* InAl3As4 [P-43m], Fe interstitial, chemically ordered alloy: r2SCAN shortest Fe–As bond length, q = +2 2.45 Å, shortest Fe–As bond length, q = +1 2.37 Å, shortest Fe–As bond length, q = 0 2.41 Å